At the r2SCAN level, TaTi2C3 (P-3m1) shows an E_form of -0.93 eV per atom.
According to r2SCAN+rVV10, NdTlSe2 (R-3m) has an E_form of -1.58 eV per atom.
At the r2SCAN+rVV10 level, ZnPo (P63mc) shows an E_form of -0.27 eV per atom.
According to r2SCAN, A15 SnZr3 has an E_form of -0.40 eV per atom.